DFT results

DFT-PBEsol run on hexagonal AuCu₅ [P-62m, hexagonal], (10-10)-oriented surface, 7.8 Å film finished: surface energy = 1.75 J/m²
hybrid DFT (HSE06) run on tetragonal ordered FeGe₀.₅Si₀.₅ [P4/mmm, tetragonal], (110)-oriented surface, 3.9 Å film (remark: doubtful: it includes the strain energy of another functional's geometry) finished: surface energy = 0.30 J/m²
r2SCAN+rVV10 run on orthorhombic Rb₂Pd₃S₄ [Fddd, orthorhombic], (010)-oriented surface, 10.7 Å film (remark: doubtful: it includes the strain energy of another functional's geometry) finished: surface energy = 0.99 J/m²
SevenNet-0 (machine-learned potential) run on tetragonal Sc₂ZrCo₃ [P4/mmm, tetragonal], (110)-oriented surface, 8.8 Å film finished: surface energy = 1.45 J/m²
PET-OMat-S (machine-learned potential) run on tetragonal TaIr [I4₁/amd, tetragonal], (100)-oriented surface, 9.7 Å film finished: surface energy = 2.75 J/m²
DFT (LDA) run on fluorite-type iron disilicide, (110)-oriented surface, 5.7 Å film finished: surface energy = 1.96 J/m²
DFT-PBEsol run on orthorhombic W₂B₃ [Imm2, orthorhombic], (010)-oriented surface, 12.3 Å film finished: surface energy = 3.80 J/m²
PET-MAD-S 1.6 (machine-learned potential) run on 4H-silver [P6₃/mmc, hexagonal], (11-20)-oriented surface, 4.3 Å film finished: surface energy = 1.10 J/m² [experiment: Ag (Fm-3m): mean surface energy = 1.14 J/m²]
DFT-PBEsol run on tetragonal TaCoNi [I4mm, tetragonal], (100)-oriented surface, 7.8 Å film finished: surface energy = 2.98 J/m²
DFT (r2SCAN) run on AgPSe [Pnma], (100) surface, 18.4 Å film finished: surface energy = 0.22 J/m²
DFT-PBEsol run on Cu5Zn6 [Immm], (001) surface, 11.3 Å film finished: surface energy = 1.36 J/m²
SOGGA run on tetragonal Ti₂TaNi [P4/mmm, tetragonal], (110)-oriented surface, 4.2 Å film finished: surface energy = 2.31 J/m²
HSEsol run on tetragonal HfMn₄P₂ [P4₂/mnm, tetragonal], (001)-oriented surface, 9.0 Å film (remark: doubtful: it includes the strain energy of another functional's geometry) finished: surface energy = 3.20 J/m²
r2SCAN+SOC run on Sc3FeIn3Ge2 [P-62m], (10-10) surface, 6.1 Å film (remark: doubtful: it includes the strain energy of another functional's geometry) finished: surface energy = 0.93 J/m²
hybrid DFT (HSE06) run on Be2CdSe3 [Fdd2], (010) surface, 11.6 Å film finished: surface energy = 0.35 J/m²
DFT (r2SCAN) run on tetragonal Hf₄ZrCu [P4/mmm, tetragonal], (101)-oriented surface, 12.1 Å film finished: surface energy = 2.06 J/m²
DFT (r2SCAN) run on InMnF3 [Ama2], (100) surface, 8.1 Å film (remark: not the ground state) finished: surface energy = 0.26 J/m²
r2SCAN+D3(BJ) run on Rb4SSe [P4/mmm], (101) surface, 9.0 Å film finished: surface energy = 0.23 J/m²
DFT-PBEsol run on Mg4FeRh5 [P4/mmm], (101) surface, 6.0 Å film finished: surface energy = 2.10 J/m²
PET-OMAD-S (machine-learned potential) run on Y4InSnC2 [P-6m2], (11-20) surface, 5.4 Å film finished: surface energy = 1.17 J/m²
DFT-PBEsol run on CaZnP [C2/m], (110) surface, 7.4 Å film finished: surface energy = 1.12 J/m²
DFT (r2SCAN) run on rhombohedral ScZrPSe [R3m, rhombohedral], (11-20)-oriented surface, 7.3 Å film finished: surface energy = 1.37 J/m²
rev-vdW-DF2 run on rhombohedral IrPt₂Sn₄ [R-3m, rhombohedral], (10-11)-oriented surface, 10.9 Å film (remark: doubtful: it includes the strain energy of another functional's geometry) finished: surface energy = 0.96 J/m²
DFT (r2SCAN) run on tetragonal Fe₃Co₂Ni [P4mm, tetragonal], (110)-oriented surface, 5.2 Å film (remark: doubtful: it includes the strain energy of another functional's geometry) finished: surface energy = 2.36 J/m²